According to DFT-r2SCAN, Y$_{5}$PdAl$_{4}$ (P4/mmm) has a reflectance (450 nm) of 56 %, a reflectance (550 nm) of 59 %, a reflectance (633 nm) of 60 % and a reflectance (650 nm) of 60 %.

According to DFT-r2SCAN, CaNi$_{6}$Cu$_{6}$ (Immm) has a reflectance (450 nm) of 53 %, a reflectance (550 nm) of 57 %, a reflectance (633 nm) of 60 % and a reflectance (650 nm) of 60 %.

According to DFT-r2SCAN, ZrInBa2O6 (Fm-3m) has a reflectance (450 nm) of 8 %, a reflectance (550 nm) of 4 %, a reflectance (633 nm) of 4 % and a reflectance (650 nm) of 3 %.

According to DFT-r2SCAN, ordered LaPd$_{2}$Ga$_{1.5}$Al$_{0.5}$ (P-4m2) has a reflectance (450 nm) of 44 %, a reflectance (550 nm) of 58 %, a reflectance (633 nm) of 62 % and a reflectance (650 nm) of 62 %.

At the DFT-r2SCAN level, La$_{2}$ScIn (P4/mmm) shows a reflectance (450 nm) of 57 %, a reflectance (550 nm) of 56 %, a reflectance (633 nm) of 63 % and a reflectance (650 nm) of 63 %.

At the DFT-r2SCAN level, Ca3Cu2Zn9 (Immm) shows a reflectance (450 nm) of 61 %, a reflectance (550 nm) of 72 %, a reflectance (633 nm) of 74 % and a reflectance (650 nm) of 75 %.

According to DFT-r2SCAN, LaGaAl2 (Ama2) has a reflectance (450 nm) of 60 %, a reflectance (550 nm) of 62 %, a reflectance (633 nm) of 65 % and a reflectance (650 nm) of 65 %.

According to r²SCAN+U, AlCrO4 (Cmmm) has a reflectance (450 nm) of 19 %, a reflectance (550 nm) of 12 %, a reflectance (633 nm) of 32 % and a reflectance (650 nm) of 34 %.